First-principles data

Q: What does GGA-PBEsol give for As at the Ge position (site 5 of 5) in monoclinic ordered Si₀.₅Ge₀.₅ (Cm, no. 8) (1 out of 15)?
A: The unit cell dimension a is 6.825 angstrom, the cell length b is 3.934 angstrom, the c is 16.12 angstrom, the average bond length at the dopant site (4 nearest neighbors) is 2.437 angstrom and the ΔV/V (per-atom volumes) is 0.000 %.

Q: What does GGA-PBE give for a (11-20) slab of rhombohedral RbLuOS (R3m, no. 160) (slab thickness = 5.5 Å)?
A: The conduction band minimum below the vacuum level is 2.2 eV.